revTPSS gives Cd2 Pb1 Sb4 Sn1 in I-4 (remark: doubtful: it includes the strain energy of another functional's geometry) an excess enthalpy over a mechanical mixture of I-42d CdSnSb2 and I-42d CdPbSb2 of 0.028 meV/atom.